First-principles data

r2SCAN+rVV10 predicts that (0001) cleavage of C (space group #194) (layered graphitic form, cut through a 3.33 Å gap between planes of atoms) (remark: not checked against measurements) has a relaxed work of separation W<sub>sep</sub> in the 1×1 surface cell (both surfaces combined) of 0.425 J m⁻², an ideal work of separation W<sub>sep</sub> to create two unrelaxed surfaces of 0.425 J m⁻², a maximum traction under rigid separation of 2.41 GPa and a separation δ at maximum traction of 0.52 angstrom. r2SCAN on r2SCAN+rVV10 geometries gives a surface Ga atom (bonded to 4 O, and to N of the adsorbate; 2.0 Å below the adsorbate-free surface's top heavy atom) beside intact adsorbed Zr(NMe2)4 on bare amorphous InGaZnO4 (coverage 0.86 per nm²) (remark: one small patch, and a learned potential made the glass; partly dissociated, with a bond stretched by over 18%) a ground-state q<sub>Bader</sub>(Ga) of 1.90 e and a Bader atomic charge q(Ga) in the core-hole final state, hole charge counted of 2.27 e. r2SCAN meta-GGA predicts that antipolar orthorhombic Pbca Hf<sub>0.5</sub>Zr<sub>0.5</sub>O<sub>2</sub> with a gallium cation fraction of 6.25% and a compensating oxygen-vacancy concentration of 1.56% of O sites (-1% biaxial strain relative to the polar phase's (111) plane, lowest-energy orientation for this phase, one Hf<sub>15</sub>Zr<sub>15</sub>Ga<sub>2</sub>O<sub>63</sub> SQS cell) (remark: not checked against measurements) has a ΔE vs. polar Pca21 film of -0.9 meV per formula unit. HSE06-D3//r2SCAN+rVV10 gives acetylacetone (enol) adsorbed on bare β-Si3N4(0001) (coverage 0.67 per nm², reacted: split into C5H7O2 (on N and Si) and H (on N), 1 O-H bond opened) (remark: not checked against measurements; the surface is metastable, as it has a lower form; other products may be lower) an adsorption energy with surface reaction, referenced to the gas-phase molecule (exothermic negative) of -7.80 eV. detailed balance with unit sticking on r2SCAN+rVV10//rev-vdW-DF2 predicts that AlHCl2 adsorbed on Ir(111) (remark: the same calculation in rev-vdW-DF2 missed its lab check on binding energies; a bond is so stretched that an adsorbate may be little more than its pieces) has a desorption rate constant at 200 °C, log10(k/s⁻¹) of -20.7, a desorption rate constant at 300 °C, log10(k/s⁻¹) of -14.1 and a desorption rate constant at 400 °C, log10(k/s⁻¹) of -9.6. HSE06-D3(BJ)//r2SCAN+rVV10 with a ωB97M-V cluster correction gives the reaction Ge2H6(g) → GeH3* + GeH3* (dissociative adsorption) at the two atoms of one dimer (bare Ge and bare Ge) on otherwise H-passivated Ge(001)-2×1 surface (2.56 nm² slab cell) (remark: not checked against measurements; other bonds change too; the product isn't quite the equation's) an energy change on going from the separated reactants to the product of -0.75 eV. r2SCAN ΔSCF on r2SCAN+rVV10 geometries predicts that a surface O atom (bonded to H and Si, and to Ga of the adsorbate; donating an H bond to O; 0.1 Å below the adsorbate-free surface's top heavy atom) beside intact adsorbed GaCl3 on (101)-oriented α-cristobalite SiO<sub>2</sub> with a single-silanol surface concentration of 4.9 × 10¹⁴ cm⁻² (coverage = 0.61/nm2) (remark: its lab check passed, but had no case like this) has an O 1s binding energy (referenced to the vacuum level of the adsorbate-free surface, calibrated to one measured line) of 539.66 eV, an O 1s binding energy shift relative to the substrate peak of 1.69 eV, an initial-state contribution to the substrate-referenced oxygen 1s binding-energy shift of 1.65 eV and an O 1s final-state shift vs. the substrate line of 0.04 eV. r2SCAN ΔSCF on r2SCAN+rVV10 geometries gives a C atom (in C6H14NSi; bonded to 3 H and C; one of 4 alike) of reacted SiH3(NiPr2) (split into C6H14NSi (on Ru) and 3 × H (on Ru)) on bare Ru(0001) (coverage 0.99 per nm²) (remark: not checked against measurements; other products may be lower) a C 1s core-level shift in the initial-state approximation (referenced to C bonded to 3 H and C in gas-phase SiH<sub>3</sub>(NiPr<sub>2</sub>), with the pre-adsorption work function added) of 0.92 eV. r2SCAN+rVV10 gives antipolar orthorhombic Pbca ZrO<sub>2</sub> with a scandium cation fraction of 6.25% and a compensating oxygen-vacancy concentration of 1.56% of O sites (-3% biaxial strain relative to the polar phase's (111) plane, lowest-energy orientation for this phase, one Zr<sub>30</sub>Sc<sub>2</sub>O<sub>63</sub> SQS cell) (remark: not checked against measurements) a pseudocubic lattice parameter, shortest axis of 4.991 angstrom, an intermediate pseudocubic lattice constant of 5.039 angstrom and a largest of the three pseudocubic cell lengths of 5.192 angstrom. ωB97X-D3(BJ) predicts that gaseous PHCl2⁻ (doublet, anion of: dichlorophosphine) has a P–H distance of 1.408 angstrom, a P–Cl interatomic distance (central atom to ligand) of 2.363 angstrom, an angle subtended at P by two Cl atoms of 169 ° and a Cl–P–H valence angle of 85 °. r2SCAN+rVV10 predicts that the reaction MoOCl4 → MoOCl3* + Cl* (with one of the surface's O pulled off it and onto the Mo) on amorphous Ta2O5 with 4.7 OH per nm² (1.27 nm² cell) (remark: not checked against measurements; one patch of a glass that a learned potential made; other bonds change too; the slab has a lower form) has a ΔE<sub>rxn</sub> (separated reactants → adsorbed products) of -1.87 eV. DFT (PBEsol) gives gadolinium-doped Al<sub>0.83</sub>Sc<sub>0.17</sub>N, hexagonal BN-like polymorph with planarity enforced, 4.17% cation-site doping (zero pressure, one Al<sub>38</sub>Sc<sub>8</sub>Gd<sub>2</sub>N<sub>48</sub> SQS) (remark: not checked against measurements) an a-axis length of 3.396 angstrom and a lattice parameter c of 4.280 angstrom. PBEsol (partly with r2SCAN force constants) + T-matrix and Boltzmann transport gives substitutional Hf on the Zn site in wurtzite ZnO (space group #186) (defects of charge +2 at 1×10²⁰ cm⁻³, no scattering by free electrons or holes, mean over crystal directions) (remark: the same calculation in r2SCAN missed its lab check on dopants that give free carriers; the defect's scattering is probably a little low; the change in the bonds probably reaches beyond the atoms calculated) a κ<sub>L</sub> at 200 K of 33.8 W/(m·K), a κ<sub>L</sub> at 400 K of 19.4 W/(m·K) and a κ<sub>L</sub> at 600 K of 13.3 W/(m·K). r2SCAN ΔSCF on r2SCAN+rVV10 geometries gives a surface O atom (bonded to H and 2 Al, and to Zr of the adsorbate; donating 2 H bonds to O; 0.1 Å above the adsorbate-free surface's top heavy atom; one of 2 alike) beside the adsorbed product of the step O-H* + ZrCp(NMe2)3 → O-Zr(C5H5)(NMe2)2* + HNMe2 on hydroxylated α-Al<sub>2</sub>O<sub>3</sub> (0001) facet with bridge-bonded OH at a surface concentration of 15.3/nm² (coverage = 0.73/nm2) (remark: its lab check passed, but had no case like this; the product may have lower forms) an O 1s binding energy (referenced to the vacuum level of the adsorbate-free surface, calibrated to one measured line) of 535.69 eV, an O 1s binding energy shift relative to the substrate peak of 1.45 eV, an initial-state contribution to the substrate-referenced oxygen 1s binding-energy shift of 1.13 eV and an O 1s final-state shift vs. the substrate line of 0.32 eV. binary-encounter-Bethe (BEB) theory on Hartree-Fock orbitals with an ωB97M-V threshold gives gaseous MoH2F3 (name: trifluorodihydridomolybdenum) (remark: not checked against measurements; Hartree-Fock's electronic state may differ from DFT's) a total electron impact ionisation cross-section at 70 eV of 7.06 Å², a total electron impact ionisation cross-section at 100 eV of 7.49 Å², a total electron impact ionisation cross-section at 200 eV of 6.77 Å², a total electron impact ionisation cross-section at 500 eV of 4.42 Å² and a total electron impact ionisation cross-section at 1000 eV of 2.80 Å². PBEsol ΔSCF on HSE06 geometries gives an O atom (bonded to 3 Al at 1.77 to 2.04 Å and 1 Zr at 2.76 Å; 2.4 Å from the defect's centre; 1.6 Å into the amorphous Al2O3 from the interface) at an O vacancy (charge +2; 0.3 Å into the amorphous Al2O3 from the interface) in a stack of amorphous ZrO2 on amorphous Al2O3 (remark: atoms' shifts narrowly missed their lab check; one small model of the interface; includes a wider rearrangement of the stack; atoms move off their sites; the defect has rebonded away from its first site; includes this model's interface dipole; not converged with the cell's size) an O 1s XPS peak shift toward higher binding energy from the average position inside the amorphous ZrO<sub>2</sub> before the defect is introduced of 1.24 eV and an initial-state term of the O 1s XPS chemical shift, measured from the mean peak position within the amorphous ZrO<sub>2</sub> layer of the model without the defect of 0.35 eV. HSE06 on r2SCAN geometries gives an O atom (bonded to 1 Ga and 2 Zn; 3.87 Å from the defect) at interstitial H (charge -1; as a hydroxyl; nearest metals Zn at 2.2 Å, Ga at 2.3 Å, Zn at 2.5 Å, Zn at 2.6 Å and Zn at 2.7 Å) in gallium zinc oxide (amorphous, 1 Ga per 5 Zn) (remark: such values missed their lab check; a learned potential made the glass; metals trap two of the electrons, and in HSE06 such forms are almost never as stable as charge +1; includes a lasting rearrangement of the glass) a ¹⁷O quadrupolar coupling constant C_Q of 4.03 MHz. r2SCAN+rVV10 gives a free-standing (011) film of 8 cation layers cut from monoclinic (P21/c) HfO2 (with 1 × (3 O replaced by 2 N) on each face per 37 Å² cell) (remark: not checked against measurements) an interlayer relaxation between cation layers 1 and 2 relative to the bulk (numbered from the surface, averaged over both faces) of -11.6 %, an interlayer relaxation between cation layers 2 and 3 relative to the bulk (numbered from the surface, averaged over both faces) of 1.7 %, an interlayer relaxation between cation layers 3 and 4 relative to the bulk (numbered from the surface, averaged over both faces) of 0.1 % and an interlayer relaxation between cation layers 4 and 5 relative to the bulk (numbered from the surface, averaged over both faces) of 0.4 %. LAK on r2SCAN geometries gives an O atom (bonded to 1 In, 2 Ga and 1 Zn; to 2 In and 2 Ga without the defect; 3.77 Å from the defect) at interstitial H (charge -1; as a hydroxyl; nearest metals Ga at 2.4 Å, Zn at 2.6 Å, Zn at 2.8 Å, In at 2.9 Å and Ga at 3.0 Å) in amorphous indium gallium zinc oxide with an atomic ratio of In:Ga:Zn = 4:2:3 (remark: such values missed their lab check; a learned potential made the glass; metals trap two of the electrons, and in HSE06 such forms are almost never as stable as charge +1) a ¹⁷O quadrupolar coupling constant C_Q of -3.69 MHz. ωB97M-V without VV10//ωB97X-D3(BJ) gives gaseous GeMe3(NMe2) (name: (dimethylamino)trimethylgermane) a total dipole moment of 0.66 D. rev-vdW-DF2 predicts that a 5-layer stack of WS2 in AbA CaC BcB CbC BcB stacking (registry given bottom first, anions in caps) (remark: not checked against measurements) has a lattice constant a (taken from the isolated layer and kept fixed) of 3.170 angstrom, an E<sub>b</sub> per interface of 22.71 meV/Å^2, an electrostatic potential offset between vacuum plateaus (top minus bottom) of 122.3 mV and a P_2D (out of plane, positive upward) of 1.083 pC/m. harmonic transition-state theory on RPBE//rev-vdW-DF2 gives the elementary step MoO<sub>2</sub>I<sub>2</sub>* + Zn* → MoO<sub>2</sub>I* + ZnI* on Mo(110) (remark: a bond is so stretched that an adsorbate may be little more than its pieces; the barrier may be too low, as DFT didn't follow the whole path) a log10 of the reverse rate constant in s⁻¹ at 300 °C, per site at unit coverages of 4.7. PBEsol + transition-state theory with r2SCAN vibrations gives interstitial Ni in NiSi (space group Pnma) (remark: the same calculation in r2SCAN missed its lab check on diffusion in compounds) a log10(D<sub>defect</sub>,c / cm² s⁻¹) at 300 °C of -17.8. transition-state theory on HSE06-D3(BJ)//r2SCAN+rVV10 predicts that the reaction Ru(EtCp)* + H2 → RuH* + EtCpH on AlN(0001), with NH2 on three in four of the top Al atoms and NH3 on the rest, carrying the product of N-H* + Ru(EtCp)2 → N-Ru(EtCp)* + EtCpH (supercell area 1.00 nm², p<sub>gas</sub> = 10 Pa) (remark: not checked against measurements; a structure isn't fully relaxed; the polar slab has an unscreened field; the precursor's own reaction is doubtful; the reference surface relaxed to a lower form) has an E<sub>a</sub> for desorption of the gaseous product (Arrhenius, 250 °C) of 2.10 eV and a log10 k in s⁻¹ for the product desorption step at 250 °C of -1.3. HSE06 hybrid DFT gives substitutional Ta on the Al site in YAl<sub>3</sub>N<sub>4</sub> (space group #8) (chemically ordered alloy, 2a site, 4 N neighbors, mean bond length 1.95 Å) (remark: spin-orbit coupling matters here, and is left out; less sure for a partly filled d or f shell; the host's gap may be too narrow) a (2+/+) double donor level above the valence band of 2.90 eV, a (2+/+) double donor level below the conduction band of 0.84 eV, a (+/0) donor level above the valence band of 3.35 eV and a donor ionization energy (+/0) of 0.39 eV. RPBE + harmonic transition-state theory on rescaled r2SCAN geometries and vibrations predicts that O interstitial migration in TiSi<sub>2</sub> (space group #63) (along the fastest direction [001], p(O<sub>2</sub>) = 1 bar, assuming a dilute solution and no compound formation) (remark: not checked against measurements; reaching this path from the most stable site may cost more) has a log10 P (permeability in atoms/m/s, T = 100 °C) of 12.3, a log10 P (permeability in atoms/m/s, T = 400 °C) of 14.6 and a log10 P (permeability in atoms/m/s, T = 800 °C) of 15.8. r2SCAN+rVV10//rev-vdW-DF2 predicts that Ni(CH2CHCH)Cp adsorbed on Ni-terminated δ-Ni2Si(100) (axes b < a < c) (remark: the same calculation in rev-vdW-DF2 missed its lab check) has a formation energy, ΔE<sub>form</sub>, using solid Ni, CH<sub>4</sub> gas and H<sub>2</sub> gas as references of 7.81 eV. r2SCAN meta-GGA predicts that substitutional F on the O site in amorphous In-Zn-O (In:Zn = 1:5) (charge -1, as a fluoride ion, with two electrons trapped near it, with F bonded to Zn at 2.04 Å, In at 2.21 Å, In at 2.54 Å) (remark: a learned potential made the glass; in a larger cell the conduction band may take its electrons) has a highest harmonic wavenumber of the defect with the host atoms frozen of 363 1/cm and a QTAIM charge of that F atom of -0.82 e. LAK on r2SCAN geometries gives a Zn atom (bonded to 4 O; 3.86 Å from the defect) at an O vacancy (charge 0; the missing O was bonded to 3 In and 1 Ga; nearest metals Ga at 1.6 Å, In at 1.9 Å, In at 2.4 Å, In at 2.4 Å and Ga at 3.5 Å) in amorphous indium gallium zinc oxide with an atomic ratio of In:Ga:Zn = 2:1:2 (remark: such values missed their lab check; a learned potential made the glass) a C_Q (e²qQ/h) of ⁶⁷Zn of 11.6 MHz. rev-vdW-DF2 on r2SCAN+rVV10 geometries predicts that one H2 molecule in amorphous-phase TiSi<sub>2</sub>O<sub>6</sub> (diffusion bottleneck of a single cell, in an Ti3Si4O7 ring, centered 2.22 Å from the closest atom of the guest-free glass, closest contact d(H–O) = 2.05 Å) (remark: not checked against measurements; a learned potential made the glass) has a gas permeation barrier, taken as the maximum insertion energy along the easiest path through the glass with respect to the free gas of 0.43 eV and an overall diffusion barrier along the optimal minimum-energy path (MEP) through the glass, referenced to the lowest-energy site of 0.56 eV. rev-vdW-DF2 with spin-orbit coupling predicts that a parallel bilayer of HfS2 in AbC AbC stacking (sites lettered from the bottom, anions in capitals) (remark: not checked against measurements) has a vacuum-aligned VBM at Γ (upper-side vacuum) of -6.418 eV, a contribution of layer 1 from the bottom to the valence band maximum of 50 %, a contribution of layer 2 from the bottom to the valence band maximum of 50 %, a CB edge position (M point) vs. top vacuum level of -5.386 eV, a contribution of layer 1 from the bottom to the conduction band minimum of 50 % and a contribution of layer 2 from the bottom to the conduction band minimum of 50 %. rev-vdW-DF2//PBE0-D3(BJ) gives the gas-phase reaction CH3CH2NHCH3 → CH3NHCH2 + CH3 a Δ<sub>r</sub>H(298 K) of 328.9 kJ mol⁻¹.